Simulation summary

the gas-phase reaction ZnCp2 + H2O → ZnCp(OH) + CpH | PBE0-D3(BJ) (remark: not checked against measurements; the saddle lies below the separated products; the barrier from the reactants' complex may be much higher) | Δ‡H (one step, 298 K, from separated reactants): 10.6 kJ/mol | activation entropy at 298 K and 1 bar for a single step, relative to separated reactants: -166 J/(mol K)
copper (Cu) [Fm-3m], in biaxial tension in (110), equal strains in the plane, free along its normal | r2SCAN | volumetric strain under a biaxial strain of 0.8%: 1.0 % | volumetric strain under a biaxial strain of 2%: 2.5 % | volumetric strain under a biaxial strain of 4%: 5.3 % | volumetric strain under a biaxial strain of 6%: 8.4 %
a-In–Ga–Zn–O with cation ratio In:Ga:Zn = 4:1:1, In atom (bonded to 5 O; 2.65 Å from the defect) at interstitial H (charge +1; as a hydroxyl; nearest metals Zn at 2.5 Å, In at 2.6 Å, Ga at 2.6 Å, In at 2.7 Å and In at 3.0 Å) | r2SCAN (remark: such values missed their lab check, which had only other elements; a learned potential made the glass) | ¹¹⁵In quadrupolar coupling constant C_Q: -362 MHz | quadrupolar asymmetry parameter η_Q: 0.41
the gas-phase ion-pair formation e⁻ + SiF2(OMe) → SiF(OMe)⁺ + F⁻ + e⁻ | PBE0-D3(BJ)//ωB97X-D3(BJ) (remark: not checked against measurements) | 0 K thermochemical threshold energy: 10.65 eV